Formula  Space group  Functional  Remark  Enthalpy of formation [eV/atom]  expt.
orthorhombic Sr2BeP2  Cmc21, No. 36  revTPSS  doubtful: it includes the strain energy of another functional's geometry  -0.95  -
orthorhombic CaLaPdCu  Amm2, No. 38  HSE06 hybrid DFT  -  -0.53  -
W3Cu2  I4/mmm  r2SCAN+SOC  -  0.35  -
triclinic TlGaCl3F3  P1, No. 1  r2SCAN meta-GGA  -  -1.69  -
cubic LiTaPtZn  F-43m, No. 216  PET-OMat-S (machine-learned potential)  -  -0.45  -
trigonal TiTaNbRu3  P3m1, No. 156  SOGGA  -  -0.39  -
tetragonal Pt2CdCu  P4/mmm, No. 123  MACE-MPA-0 (machine-learned potential)  -  -0.24  -
InGeO3  P-31m  WC  -  -1.46  -
tetragonal V3Mo2Pd  P4/mmm, No. 123  GGA-PBEsol  -  -0.11  -
VMoSi4  C2/m  MS-PBEl  doubtful: it includes the strain energy of another functional's geometry  -0.39  -
monoclinic PtPdPb  C2/m, No. 12  GGA-PBEsol  -  -0.13  -
cubic Mn3Sn  Pm-3m, No. 221  DFT-LDA  not the ground state; doubtful: it includes the strain energy of another functional's geometry  0.59  -
tetragonal SrHfAu2  P4/mmm, No. 123  optB86b-vdW  -  -0.57  -
cubic NaAgS  F-43m, No. 216  rSCAN  -  -0.68  -
orthorhombic NbPt2  Immm, No. 71  r2SCAN meta-GGA  -  -0.77  -
cubic NiPt3Si8  Pm-3m, No. 221  r2SCAN meta-GGA  -  -0.39  -
rhombohedral CdPbBr6  R-3, No. 148  r2SCAN meta-GGA  -  -0.80  -
tetragonal TaCoAl5  P4/mmm, No. 123  r2SCAN meta-GGA  -  -0.31  -
rhombohedral KYSeTe  R3m, No. 160  RPA@r2SCAN  -  -1.84  -
HgIn2SeTe3  P1  optPBE-vdW  -  -0.31  -
tetragonal KMg4PAs2  P4/mmm, No. 123  GGA-PBEsol  -  -0.62  -
orthorhombic La2AlSi  Amm2, No. 38  MS0  -  -0.59  -
HgIn2PbCl4  C2/m  r2SCAN+SOC  doubtful: it includes the strain energy of another functional's geometry  -0.94  -
monoclinic MgCd3SeTe2S  Pm, No. 6  r2SCAN meta-GGA  -  -0.79  -
Sc6Sn2SiTe3  C2/m  rev-vdW-DF2  doubtful: it includes the strain energy of another functional's geometry  -0.93  -
zinc-blende magnesium sulfide  -  SCAN+rVV10  -  -1.69  MgS (Fm-3m): formation enthalpy = -84.39 kcal/mol, or -1.83 eV/atom (298 K)
tetragonal potassium tellurate  I4/mmm, No. 139  r2SCAN meta-GGA  -  -1.59  -
trigonal CsKNaAs  P-3m1, No. 164  GGA-PBEsol  -  -0.36  -
ZrPtS3Te  P3m1  rVV10  -  -0.84  -
tetragonal Ti5Ir  P4/mmm, No. 123  GGA-PBEsol  -  -0.31  -
Pb2Sn3HgS6  Cm  r2SCAN meta-GGA  -  -0.46  -
monoclinic PtNiTe4  C2/m, No. 12  r2SCAN+D3(BJ)  -  -0.33  -